Calculated properties

[r2SCAN+D3(BJ)] ZrSc2Pt3Cd3 in Amm2: computed band gap = 0.00 eV
[DFT (LDA)] Ca2Zn5Al2 in P4/mmm, on the lattice of Ca2Ag5Al2: computed band gap = 0.00 eV
[DFT-r2SCAN] Mn3B in Pnma, constrained to the Mn3C lattice: computed band gap = 0.00 eV
[DFT-HSE06] HfIr5Al4 in P4/mmm, +1.5% uniaxial strain along [001]: computed band gap = 0.00 eV
[HSE06+D3(BJ)] C10H6Cl2N2O4 in P-1, (001)-plane biaxial strain: +1% (remark: doubtful: the cell isn't fully relaxed): computed band gap = 2.45 eV
[DFT-PBEsol] PtNi8 in I4/mmm, spin polarization neglected: computed band gap = 0.00 eV
[DFT-HSE06] UAsSb in P4/nmm: computed band gap = 0.00 eV
[DFT-PBEsol] lanthanum tantalate in Pbca, (001)-plane biaxial strain: -2.4%: computed band gap = 2.68 eV
[HSE06@PBE] calcium carbide-III: computed band gap = 3.50 eV
[MS2] InGa2Al3N6 in P3m1, -2.25% (0001) biaxial strain, out-of-plane dimension fixed: computed band gap = 1.22 eV
[DFT-r2SCAN] Sr3V2Se7 in I4/mmm: computed band gap = 0.00 eV
[DFT-HSE06] CsK2RhO2 in I4/mmm, +2% biaxial strain in the (001) plane: computed band gap = 2.69 eV
[DFT-HSE06] In2AlP2As in Cm: computed band gap = 1.71 eV
[DFT-HSE06] NiWSe4 in P2/c, -1.5% [100] uniaxial strain: computed band gap = 0.00 eV
[AM05] WPd4 in R-3m: computed band gap = 0.00 eV
[evGW0@PBEsol] Ag4HF3 in Pm-3m: computed band gap = 1.36 eV